- diffusion of the Si vacancy along the coincidence interface of Si-terminated NiSi2(111) with Ti-terminated TiN(111), 7:12 coincidence cell, rotation angle 10.9°, TiN strained by -2.8% and -2.8%: r²SCAN (remark: this method missed its lab check; an idealized interface) defect segregation energy with respect to bulk NiSi$_2$ (negative = bound) 0.12 eV
- diffusion of the Ni vacancy along the Σ5 (210)[001] symmetric tilt grain boundary in fluorite NiSi2: r²SCAN (remark: not checked against measurements) defect segregation energy with respect to bulk NiSi$_2$ (negative = bound) -1.29 eV
- diffusion of the Si vacancy along the coincidence interface of Si-terminated NiSi2(111) with Si-terminated 3C-SiC(111), 9:13 coincidence cell, rotation angle 13.9°, SiC strained by 2.9% and 2.9%: GGA-PBEsol (remark: the same calculation in r2SCAN missed its lab check; an idealized interface) defect segregation energy with respect to bulk NiSi$_2$ (negative = bound) 0.15 eV